formula & symmetry & functional & result \\
\hline
HfTeSe & C2/m & r2SCAN+rVV10 & bulk elastic modulus 30 GPa \\
RbCrTe$_2$ & R3m, rhombohedral & r2SCAN+rVV10 & basal-plane hole effective mass 0.59 mₑ \\